{"compound": "F on O's site in amorphous InGaZnO4", "system": "at an O site originally bonded to Ga at 1.83 Å, Zn at 1.93 Å, Zn at 1.96 Å", "method": "HSE06", "remark": "a learned potential made the glass; not checked against measurements; one site in one model; the ion has left its site, so it's more like an interstitial near a neutral vacancy", "(−/+) defect level below the bottom of the conduction band [eV]": -0.75}
{"compound": "oxygen interstitial (O_i) in amorphous Ga2O3", "system": "at a site where it rests at charge 0 as a peroxide ion, with O bonded to Ga at 1.93 Å, Ga at 1.96 Å, and O bonded to Ga at 2.03 Å, Ga at 2.12 Å", "method": "r²SCAN", "remark": "a learned potential made the glass; not checked against measurements, and a related check on crystals missed; a single hole may be bound too weakly; one site in one model; a lower form of another sort isn't counted", "(−/0) defect level below the bottom of the conduction band [eV]": 1.23, "(2−/−) defect level below the bottom of the conduction band [eV]": 1.91, "(−/0) defect level above the top of the valence band [eV]": 1.06, "(2−/−) defect level above the top of the valence band [eV]": 0.38}
{"compound": "N_O in amorphous In-Ga-Zn-O (In:Ga:Zn = 1:4:1)", "system": "at an O site originally bonded to Ga at 1.83 Å, Ga at 1.92 Å, Ga at 2.15 Å", "method": "DD-PBE0", "remark": "a learned potential made the glass; not checked against measurements, and a related check on crystals missed; a single hole may be bound too weakly; one site in one model; includes a lasting rearrangement of the glass", "(0/+) defect level below the bottom of the conduction band [eV]": 1.37, "(0/+) defect level above the top of the valence band [eV]": 2.76}
{"compound": "substitutional CH3 on the N site in a freestanding h-BN monolayer", "method": "rev-vdW-DF2", "remark": "one charge is never the lowest in HSE06 (negative U); the conduction band edge is a weakly bound state; such values missed their lab check", "(+/2+) defect level below the bottom of the conduction band [eV]": 6.21, "(2−/−) defect level below the bottom of the conduction band [eV]": 0.05}
{"compound": "N_O in amorphous In-Ga-Zn-O (In:Ga:Zn = 10:1:1)", "system": "at an O site originally bonded to In at 2.07 Å, In at 2.10 Å, In at 2.16 Å", "method": "DD-PBE0", "remark": "a learned potential made the glass; not checked against measurements, and a related check on crystals missed; one site in one model", "(−/+) defect level below the bottom of the conduction band [eV]": 0.47, "(−/+) defect level above the top of the valence band [eV]": 2.33}
{"compound": "amorphous gallium zinc oxide (1:1 Ga:Zn) with one O replaced by N", "system": "at an O site originally bonded to Ga at 1.89 Å, Zn at 1.94 Å, Zn at 1.97 Å, Zn at 2.05 Å", "method": "HISS", "remark": "a learned potential made the glass; not checked against measurements, and a related check on crystals missed; one site in one model", "(−/+) defect level below the bottom of the conduction band [eV]": 1.98, "(−/+) defect level above the top of the valence band [eV]": 1.89}
{"compound": "N on O's site in amorphous In-Zn oxide (In:Zn = 5:1)", "system": "at an O site originally bonded to In at 2.09 Å, In at 2.14 Å, In at 2.19 Å", "method": "r²SCAN", "remark": "a learned potential made the glass; not checked against measurements, and a related check on crystals missed; the RPA puts such levels lower in energy; one site in one model", "(−/+) defect level below the bottom of the conduction band [eV]": -0.20}
{"compound": "O interstitial in amorphous In-Ga-Zn-O (In:Ga:Zn = 2:1:3)", "system": "at a site where it rests at charge 0 as a peroxide ion, with O bonded to Zn at 1.95 Å, Zn at 2.13 Å, In at 2.24 Å, and O bonded to Zn at 2.02 Å, Ga at 2.16 Å, Zn at 2.47 Å", "method": "HSE06 (relaxed in HSE06)", "remark": "a learned potential made the glass; not checked against measurements, and a related check on crystals missed; one site in one model; a lower form of another sort isn't counted", "(−/0) defect level below the bottom of the conduction band [eV]": -0.03, "(−/0) defect level above the top of the valence band [eV]": 2.27}